Simulation summary

IrSe2 (iridium(IV) selenide) (P-3m1)
functional: r²SCAN
magnetic moment: 0.0 μB per atom

AlSbI4Br2 (P-1), Be on Al's site
functional: r2SCAN+rVV10, against HSE06's band edges
acceptor energy level E_A measured from the top of the valence band: 1.15 eV
trap depth of the deepest defect level, relative to the nearest band edge: 1.15 eV

TiMn2Sr6Ge3O18 (Cmmm)
functional: r²SCAN
E_form: -2.7 eV per atom

AlOsRu2ScSi3 (P-1)
functional: r²SCAN
E_form: -0.7 eV per atom

BiSn2Pt3Hf2Lu(110) surface (Cmc21)
functional: r²SCAN
E_surf: 1.3 J/m^2

Cs2Ti2O5 (cesium dititanate) (C2/m)
functional: r2SCAN+U+rVV10
ρ: 4.61 g/cm^3
ΔE vs. competing phases: -11 meV atom⁻¹

PdNiW (Pmmn), neutral point defect V_Ni
functional: r²SCAN
M_tot(with vacancy) − M_tot(pristine): 0.00 Bohr magnetons

YLa3Te6(0001) surface (R3)
functional: r2SCAN+rVV10
E_surf: 0.3 J/m^2

Ga13Co3Rb2 (Pmma)
functional: r2SCAN+rVV10
average volume per atom: 19 Å³ per atom

Pt5HfMg (P4/mmm)
functional: r²SCAN
E_form: -0.8 eV per atom

SiC (carborundum) (P21)
functional: r2SCANh
calculated bandgap: 3.3 eV
expt.: SiC (hexagonal, P63mc): band gap 3.0 eV (293 K)

Al2RuFe2Si3 (P-1)
functional: HSE06
calculated E_g (direct): 0.53 eV
calculated band-gap energy (incl. SOC): 0.15 eV

Ga2PbO4 (Ama2)
functional: HSE06
magnetic moment: 0.0 μB per atom

Zr5Ca3O13 (P-1)
functional: r²SCAN
shear modulus: 59 GPa
Young's modulus: 155 GPa

HfAl2Ge (I4/mmm)
functional: GGA-PBEsol
shear modulus: 70 GPa
Young's modulus: 174 GPa

Rb2WSb6O24I2 (P-3m1)
functional: HSE06+D3
calculated E_g (direct): 4.22 eV
ρ: 5.75 g/cm^3

KSr15Ir8Ta8O48 (P1), neutral O vacancy, O-rich
functional: r²SCAN
E_f: 4.4 eV

WIn2O4(111) surface (C2)
functional: r2SCAN+rVV10
E_surf: 0.2 J/m^2

Cu3VO4 (C2/c)
functional: r²SCAN
magnetic moment: 0.0 μB per atom

Pt17CaS36 (P2/m)
functional: HSE06+D3
average volume per atom: 18 Å³ per atom

GaMnFe2 (P4/nmm)
functional: r²SCAN
highest magnetic moment on any atom: 3.32 Bohr magnetons
μ_0M: 1.90 T
modulus of the electron spin polarization P(E_F): 50 %
ferromagnetic stabilization energy relative to the lowest competing magnetic order: 7 meV per magnetic atom

Bi4Co6O19 (I23)
functional: r²SCAN
average volume per atom: 11 Å³ per atom

Lu8Ca3SrO16(001) surface (Pm)
functional: r²SCAN
E_surf: 1.1 J/m^2

Os5Ti4Ge(100) surface (C2/m)
functional: r²SCAN
E_surf: 2.8 J/m^2

NiNa2TeO6 (R-3)
functional: r2SCAN+rVV10
E_form: -1.5 eV per atom

CuMo6Ti4C8As3 (Aem2)
functional: r²SCAN
average volume per atom: 12 Å³ per atom

Ag (metallic silver) (R-3m)
functional: r2SCAN+rVV10, for its lowest face
E_surf: 1.20 J/m^2
work function: 4.45 eV
expt.: Ag (Fm-3m): work function 4.7 eV (mean of literature values)

La3KS2F6 (P4mm)
functional: r²SCAN
shear modulus: 36 GPa
Young's modulus: 92 GPa

WTl2OS3 (Pnma)
functional: HSE06+D3
E_form: -0.8 eV per atom

Ga5CoTi(102) surface (P4/mmm), no spin
functional: r²SCAN
WF: 4.4 eV

Sr7GeN6 (Pbcn)
functional: r²SCAN
bulk modulus: 67 GPa

ZnTaCN(0001) surface (P3m1)
functional: r²SCAN
remark: may be polar
E_surf: 1.8 J/m^2